Calculated properties

compound, method, remark, dissociation energy at 0 K [eV]
gas-phase dissociation NiCp2⁺ → NiCp + Cp⁺, ωB97M-V//ωB97X-D3(BJ), "not checked against measurements; may be wrong, to judge by measurements; a structure keeps a stray imaginary mode", 5.11
gas-phase fragmentation [As(SiH3)]⁻ → [SiH3]⁻ + As, ωB97M-V//ωB97X-D3(BJ), not checked against measurements, 2.60
gas-phase dissociation WO2(NEtMe)2⁻ → WO2(NEtMe) + NEtMe⁻, ωB97M-V//ωB97X-D3(BJ), not checked against measurements, 3.85
gas-phase dissociation CuCp(NMe3)⁻ (in loosely held pieces) → Cu(NMe3)⁻ (as loosely held pieces) + Cp, ωB97M-V//ωB97X-D3(BJ), not checked against measurements; the ion is at best metastable; a dipole-bound anion wouldn't show in this basis, 2.05